## interstitial O at the Σ3 (112)[1-10] symmetric tilt grain boundary in diamond-cubic Si, charge state q = 0, one solute per 1.45 nm² of boundary
GGA-PBEsol results
remark: not checked against measurements
E_seg,min (from a bulk Si interstitial site, negative if bound): -0.71 eV

## gas-phase reaction Ta(CH₃O)(CH₃)₃Cl + CH₃OH → Ta(CH₃O)₂(CH₃)₃ + HCl
transition-state theory with Eckart tunneling on PBE0-D3(BJ)//ωB97X-D3(BJ) results
remark: the same calculation in ωB97M-V missed its lab check on rates
base-10 logarithm of the limiting high-pressure rate constant k∞ in cm³ molecule⁻¹ s⁻¹ at 100 °C: -16.7
base-10 logarithm of the limiting high-pressure rate constant k∞ in cm³ molecule⁻¹ s⁻¹ at 200 °C: -16.3
base-10 logarithm of the limiting high-pressure rate constant k∞ in cm³ molecule⁻¹ s⁻¹ at 300 °C: -15.9
base-10 logarithm of the limiting high-pressure rate constant k∞ in cm³ molecule⁻¹ s⁻¹ at 400 °C: -15.6